Computed values

At the DFT-r2SCAN level, ordered Ca4As0.5P2.5 [No. 82] shows a states at the Fermi level of 0.77 per eV per atom.
According to DFT-r2SCAN, VAsP [No. 12] has a states at the Fermi level of 0.13 per eV per atom.
According to DFT-r2SCAN, LaY2In [No. 123] has a states at the Fermi level of 0.64 per eV per atom.
At the DFT-r2SCAN level, PrCo2P2 [No. 139] shows a states at the Fermi level of 0.47 per eV per atom.
According to DFT-r2SCAN, FeNi6Pt2 [No. 12] has a states at the Fermi level of 0.86 per eV per atom.
According to DFT-r2SCAN, TiNbMnCo [No. 99] has a states at the Fermi level of 0.67 per eV per atom.
According to r²SCAN+rVV10, La4ON2 [No. 166] has a states at the Fermi level of 0.37 per eV per atom.
At the DFT-r2SCAN level, Ir5Al6 [No. 71] shows a states at the Fermi level of 0.23 per eV per atom.
At the DFT-r2SCAN level, NdAuAl [No. 62] shows a states at the Fermi level of 0.69 per eV per atom.
At the DFT-r2SCAN level, Sc4Zr3TaN8 [No. 166] shows a states at the Fermi level of 0.26 per eV per atom.
According to DFT-r2SCAN, Y3Au4Al4 [No. 71] has a states at the Fermi level of 0.48 per eV per atom.
According to DFT-r2SCAN, Y2NiRhAl4 [Amm2] has a states at the Fermi level of 0.57 per eV per atom.